Computed values

AlZn<sub>2</sub>PdSr in No. 44
functional: r2SCAN meta-GGA
ε<sub>1</sub> at 633 nm: -19
Im(ε) at 633 nm: 15

Au<sub>2</sub>Sr<sub>2</sub>Ba in No. 11
functional: r2SCAN meta-GGA
ε<sub>1</sub> at 633 nm: -7.3
Im(ε) at 633 nm: 8.5